{"formula": "monoclinic CoFe", "sg": "P2/c", "xc": "DFT-PBEsol", "calculated band gap [eV]": 0.00, "expt.": "CoFe (phase not stated): band gap 0 eV (metallic, no gap)"}
{"formula": "rhombohedral ordered Mg₀.₅Zn₀.₅O(11-20) surface", "sg": "R-3m", "case": "film thickness 9.1 Å", "xc": "SevenNet-l3i5+D3(BJ) (machine-learned potential)", "surface energy γ [J m-2]": 2.12}